First-principles data

crystal	system	method	remark	result
reaction Rh(CH2CHCHCH2)(Cp)* → Rh(CH2CHCHCH)(Cp)* + H* on Rh(111) precovered with 10.2 O per nm²	1.57 nm² cell	harmonic transition-state theory on RPBE//rev-vdW-DF2	an adsorbate's ring lies on the surface, and has nearly left its metal; may be too fast, as any rise to the separated fragments isn't counted; the reactant is unbound in this method, so this means little	log10 of the forward rate constant in s⁻¹ (200 °C) 13.0; log10 of the forward rate constant in s⁻¹ (300 °C) 13.1; log10 of the forward rate constant in s⁻¹ (400 °C) 13.1
baddeleyite-type hafnium oxide	vacancy–Sr defect pair (V<sub>O</sub>–Sr<sub>Hf</sub>), on the O site with 3 Hf neighbours at a mean 2.08 Å, net spin 1 μB at charge -1 and 0 μB at charge -2	HISS	the host also self-traps holes; such values missed their lab check	emission width at 0 K (hole capture at charge -2) 0.50 eV
Si(100)-(2×1), with one F on each dimer atom	etch step Br2(g) → Br (on a further Si) + Br (on a further Si), with the surface's Si-Si parted (the first reaction of Br2 near the Si-Si back bond of (*Si)SiF3; once the site has reacted with 2 F2), 1.18 nm² cell	HSE06-D3(BJ)//r2SCAN+rVV10 with a ωB97M-V cluster correction	r2SCAN+rVV10 missed its lab check on barriers; another bond may react more easily	activation barrier (from the adsorbed state) 0.72 eV; transition-state energy (relative to the separated reactants) 0.47 eV; reverse barrier 3.34 eV; overall barrier (largest rise from any state to a later one) 0.72 eV
aluminum nitride	N–Y defect pair (N<sub>i</sub>–Y<sub>Al</sub>), charge 0, spin 1/2, about Cs symmetry, nucleus: Y with 6 N at 2.16 to 2.86 Å, part of the defect, 2.28 Å from the atom with the most spin	DFT-HSE06	-	net spin on the atom (in its Voronoi cell) 0.046 electrons; net s spin on the atom (in its PAW sphere) -0.002 electrons; net p spin on the atom (in its PAW sphere) 0.030 electrons; net d spin on the atom (in its PAW sphere) 0.043 electrons; net f spin on the atom (in its PAW sphere) 0.011 electrons